{"compound": "(100) ZrTa2C surface", "space_group": "#65", "system": "7.2 Å thick layer", "method": "DFT (LDA)", "N(E) within ~0.2 eV of EF [states/eV per atom]": 1.008}
{"compound": "VTe2H", "space_group": "#160", "method": "HISS", "calculated VBM–CBM gap [eV]": 1.3}
{"compound": "Sc2Hf3Co2", "space_group": "#2", "method": "hybrid DFT (HSE06)", "calculated VBM–CBM gap [eV]": 0.0}
{"compound": "ScAlO3 perovskite", "space_group": "#62", "system": "Ru_Al, substitution level 1/8", "method": "HLE17", "net magnetic moment of the simulation cell (spin only) [μ_B]": 1.001, "largest atomic spin magnetic moment [μ_B]": 0.851}
{"compound": "gray antimony (Sb)", "system": "Zr_Sb, substitution level 1/54", "method": "rev-vdW-DF2", "remark": "doubtful: it includes the strain energy of another functional's geometry", "ΔE_sub [eV]": 0.5}
{"compound": "VMo2B2", "space_group": "P4/mbm", "system": "(101) surface, 8.2 Å film", "method": "DFT-PBEsol", "N(E) within ~0.2 eV of EF [states/eV per atom]": 0.552}
{"compound": "BaFeN3", "space_group": "C2/m", "method": "DFT-PBEsol", "N(E) within ~0.2 eV of EF [states/eV per atom]": 0.294, "degree of spin polarisation around EF [%]": -43.52, "GH [GPa]": 12.29, "isotropic Young's modulus in the Voigt–Reuss–Hill (VRH) scheme [GPa]": 34.09, "largest atomic spin magnetic moment [μ_B]": 0.213, "Poisson's ratio (Voigt–Reuss–Hill average)": 0.386}
{"compound": "YPtPdIn", "space_group": "#216", "system": "Cu_Pt, substitution level 1/8", "method": "DFT-PBEsol", "ΔE_sub [eV]": 1.3}
{"compound": "Co10NiCu", "space_group": "#156", "system": "Ru_Co (site 2 of 10), x_Ru = 3.33%", "method": "SOGGA", "N(E) within ~0.4 eV of EF [states/eV per atom]": 1.017, "degree of spin polarisation around EF [%]": -42.07, "net magnetic moment of the simulation cell (spin only) [μ_B]": 47.04, "largest atomic spin magnetic moment [μ_B]": 1.639}
{"compound": "LiCd2GaS4", "space_group": "#121", "method": "MACE-MPA-0 (machine-learned potential)", "volume [Å^3/atom]": 23}
{"compound": "PbO2", "system": "(010)-oriented film, film thickness ~15 Å", "method": "hybrid DFT (HSE06)", "ionization energy [eV]": 8.5}
{"compound": "(110) MgY2Se3 surface", "space_group": "#139", "system": "11.2 Å thick layer", "method": "HSE12s", "calculated VBM–CBM gap [eV]": 0.0}
{"compound": "FeSi-type RuSi", "space_group": "#198", "system": "Au_Si, substitution level 1/16", "method": "SevenNet-l3i5 (machine-learned potential)", "ΔE_sub [eV]": 2.4}
{"compound": "AlPTe2Se2", "space_group": "#1", "method": "hybrid DFT (HSE06)", "calculated VBM–CBM gap [eV]": 1.4}
{"compound": "Ca2PdCuAl4", "space_group": "#38", "method": "DFT (r2SCAN)", "volume [Å^3/atom]": 20}
{"compound": "MnFe2Co9", "space_group": "#123", "method": "r2SCAN-L", "remark": "doubtful: it includes the strain energy of another functional's geometry", "ΔHf [eV/atom]": 0.0}
{"compound": "(001) TbNiAl2 surface", "space_group": "#63", "system": "6.8 Å thick layer", "method": "PBEsol+U+SOC", "net magnetic moment μ [μ_B/atom]": 1.6}
{"compound": "(100) K2HgSeTe surface", "space_group": "#11", "system": "15.9 Å thick layer", "method": "r2SCAN+D3(BJ)-ATM", "calculated direct band gap [eV]": 1.276}
{"compound": "Ta5Ti3C8", "space_group": "C222", "method": "OFR2", "N(E) within ~0.4 eV of EF [states/eV per atom]": 0.303}
{"compound": "Ni5S8", "space_group": "#12", "method": "DFT-PBEsol", "volume [Å^3/atom]": 14}
{"compound": "(001) NpS2 surface", "space_group": "#129", "system": "14.9 Å thick layer", "method": "HISS", "remark": "doubtful: this k-mesh is coarse for a metal", "workfunction [eV]": 5.7}
{"compound": "A15 Ti3Ir", "method": "DFT-PBEsol", "N(E) within ~0.4 eV of EF [states/eV per atom]": 1.295}
{"compound": "K2Ir2TeSe3", "space_group": "Cm", "method": "MACE-MPA-0 (machine-learned potential)", "bulk elastic modulus [GPa]": 52}
{"compound": "Sr2Sn3O8", "space_group": "#12", "method": "SevenNet-l3i5 (machine-learned potential)", "volume [Å^3/atom]": 16}
{"compound": "tetragonal LaVO4", "system": "Sr_La, substitution level 1/6", "method": "DFT-PBEsol", "net magnetic moment of the simulation cell (spin only) [μ_B]": 0.905, "largest atomic spin magnetic moment [μ_B]": 0.056}
{"compound": "PdAgO2", "space_group": "C2/m", "system": "(100) surface, 5.7 Å film", "method": "hybrid DFT (HSE06)", "calculated VBM–CBM gap [eV]": 1.3}
{"compound": "Y5SnTe4", "space_group": "#87", "method": "DFT (r2SCAN)", "N(E) within ~0.4 eV of EF [states/eV per atom]": 0.463}
{"compound": "VB3", "space_group": "#12", "method": "DFT (r2SCAN)", "N(E) within ~0.4 eV of EF [states/eV per atom]": 0.172}
{"compound": "YFeGe2", "space_group": "#166", "system": "Ge_Fe^0, simulation box of 32 atoms", "method": "hybrid DFT (HSE06)", "remark": "not the ground state", "N(E) within ~0.4 eV of EF [states/eV per atom]": 0.281, "degree of spin polarisation around EF [%]": -11.22, "net magnetic moment of the simulation cell (spin only) [μ_B]": 14.94, "largest atomic spin magnetic moment [μ_B]": 2.645}
{"compound": "(100) TiFe2Al5 surface", "space_group": "#139", "system": "9.8 Å thick layer", "method": "DFT (r2SCAN)", "γ_surf [J m⁻²]": 1.8}
{"compound": "MnNi2Zn", "space_group": "#225", "system": "Co_Ni, substitution level 1/16", "method": "PET-OMat-S (machine-learned potential)", "ΔE_sub [eV]": 0.2}
{"compound": "cubic KTaO3", "system": "Cd_K, substitution level 1/8", "method": "hybrid DFT (HSE06)", "remark": "doubtful: it includes the strain energy of another functional's geometry", "ΔE_sub [eV]": 3.8}